Computed values

Crystal & Space group & Functional & Result \\
\hline
Na$_{2}$NiO$_{4}$Sn & C2/m & r2SCAN+U & theoretical density 5.32 g/cm³; energy above the lowest-energy combination of other phases 4 meV per atom \\
B$_{2}$NP & I-42d & r2SCAN meta-GGA & theoretical density 3.21 g/cm³; energy above the lowest-energy combination of other phases 470 meV per atom; atomization energy per atom 5.60 eV per atom \\
Se2S & C2 & r2SCAN meta-GGA & theoretical density 3.68 g/cm³; energy above the lowest-energy combination of other phases 36 meV per atom; atomization energy per atom 2.63 eV per atom \\
CrFe$_{2}$O$_{6}$V & R3 & r2SCAN+U & theoretical density 5.13 g/cm³; energy above the lowest-energy combination of other phases 28 meV per atom \\
Zn2AlPTe2 & Cmc21 & r2SCAN meta-GGA & theoretical density 4.79 g/cm³; energy above the lowest-energy combination of other phases 54 meV per atom; atomization energy per atom 2.98 eV per atom \\
AlGeO$_{6}$SiTl & I4$_{1}$/a & r2SCAN meta-GGA & theoretical density 4.51 g/cm³; energy above the lowest-energy combination of other phases 25 meV per atom; atomization energy per atom 5.55 eV per atom \\
BO$_{3}$W & P6$_{3}$/m & r2SCAN+U & theoretical density 6.82 g/cm³; energy above the lowest-energy combination of other phases 163 meV per atom \\
HfO$_{4}$Sn & P2$_{1}$2$_{1}$2 & r2SCAN meta-GGA & theoretical density 8.29 g/cm³; energy above the lowest-energy combination of other phases 37 meV per atom; atomization energy per atom 6.30 eV per atom \\
AcHO & P4/nmm & r2SCAN meta-GGA & theoretical density 7.46 g/cm³; energy above the lowest-energy combination of other phases 41 meV per atom; atomization energy per atom 5.22 eV per atom \\
Pt3Ge2 & Cmcm & r2SCAN meta-GGA & theoretical density 14.99 g/cm³; energy above the lowest-energy combination of other phases 10 meV per atom; atomization energy per atom 5.40 eV per atom; D(E$_{F}$) 0.36 per eV per atom \\
AsGaGeSe & R3m & r2SCAN+rVV10 & theoretical density 4.95 g/cm³; atomization energy per atom 3.50 eV per atom \\
HfPd2Ag3 & P4/mmm & DFT (PBEsol) & theoretical density 11.91 g/cm³; energy above the lowest-energy combination of other phases 63 meV per atom; D(E$_{F}$) 0.29 per eV per atom \\